## SnSi3Ge4 (P1), Bi substituting for Ge (site 1 of 4), 1 in 16
LDA results
remark: doubtful: it includes the strain energy of another functional's geometry
ΔE_sub: 1.29 eV

## (111)-oriented LaB₆ surface (No. 221), film thickness 4.8 Å
PBEsol results
E_surf: 1.90 J m-2

## TaWS₄ (No. 164), neutral S-site vacancy (site 1 of 4), cell size N_atoms = 36
PBE+D3(BJ) results
density of states within about 0.4 eV of the Fermi energy: 0.285 states/eV per atom

## In₃AsSb₂ (No. 164)
PBEsol results
density of states within about 0.4 eV of the Fermi energy: 0.485 states/eV per atom

## (100)-oriented Mg₂SnSiN₄ surface (No. 82), film thickness 11.8 Å
PBEsol results
ionisation energy: 5.26 eV

## Bi, (0001) thin film, thickness ~8 Å, Sb replacing the outermost Bi atoms
PBE results
remark: doubtful
work function: 4.69 eV

## (110)-oriented B2 MgAu surface (No. 221), film thickness 4.7 Å
PBE results
work function: 3.88 eV

## Cd₂SSe (No. 160)
HSE06 results
theoretical maximum bandgap in the neighbourhood of the Fermi energy: 1.602 eV
theoretical gap between the highest occupied and lowest unoccupied levels: 1.602 eV

## In₂GaPAs₂ (No. 8), neutral In-site vacancy (next to 3 As and 1 P), cell size N_atoms = 36
PBEsol results
theoretical gap between the highest occupied and lowest unoccupied levels: 0.000 eV

## ZrSi5N8 (I-4)
PBEsol results
theoretical maximum bandgap in the neighbourhood of the Fermi energy: 3.270 eV
theoretical gap between the highest occupied and lowest unoccupied levels: 3.270 eV

## SnGe₂O₆ (No. 5)
PBEsol results
VRH shear modulus G: 13.60 GPa
modulus of elasticity (Hill average): 35.13 GPa
Γ-point frequency of the computational cell's topmost phonon branch: 859.6 1/cm
alloy formation enthalpy from the P3221 parent compounds GeO₂ and SnO₂: -6.847 meV/atom
Poisson's ratio (Voigt–Reuss–Hill average): 0.292
polycrystalline longitudinal sound velocity: 3.197 km s⁻¹

## face-centered cubic Mg, neutral interstitial O, cell size N_atoms = 27
PBEsol results
density of states within about 0.4 eV of the Fermi energy: 0.472 states/eV per atom

## CuSe (Pmmn), sheet, 4 layers
PBE+D3(BJ) results
average nearest-neighbor distance ⟨dNN⟩: 2.411 angstrom
thickness between the outermost atoms: 22.77 angstrom
average spacing between adjacent layers: 6.350 angstrom

## NiAs-type MoN (No. 194)
LDA results
cell parameter a: 2.882 angstrom
cell parameter along the c axis: 5.413 angstrom
crystal density: 9.379 g cm⁻³
average nearest-neighbor distance ⟨dNN⟩: 2.145 angstrom
shortest interatomic distance d_min: 2.145 angstrom
experiment: MoN (hexagonal): density 9.18 g/cm³ (theoretical density)

## (0001)-oriented β-Si₃N₄ surface, film thickness 5.9 Å
PBEsol results
ionisation energy: 6.19 eV

## Ti2MnCo (P4/mmm), (110) surface, 8.3 Å film
PBEsol results
remark: doubtful
density of states within about 0.2 eV of the Fermi energy: 1.112 states/eV per atom